DFT results

[MACE-MPA-0 (machine-learned potential)] B2 IrAl (Pm-3m), at 12 GPa (remark: without LO-TO splitting): highest-frequency Γ mode without LO–TO splitting = 296 cm^-1
[PET-OMAD-S (machine-learned potential)] tetragonal Pd12InSn2 (I4/m): Hill shear modulus = 48.06 GPa, Young's modulus (Voigt–Reuss–Hill average) = 132.0 GPa, C11 = 228.9 GPa, C12 = 146.3 GPa, C13 = 148.4 GPa, C33 = 214.6 GPa
[r²SCAN] orthorhombic SrCa3Ir2Ag2N2 (Pmna): formation energy from the elements = -0.6 eV per atom
[GGA-PBEsol] FeMnNi3 (Cmcm), at 7.5 GPa (remark: doubtful: it relaxed to a cell whose proportions differ from the given one's by over 8%): electronic DOS in a window of about ±0.2 eV centered on the Fermi energy = 1.086 states/eV per atom, near-EF spin polarization = -2.87 %, maximum spin magnetic moment on a single atom = 2.517 Bohr magnetons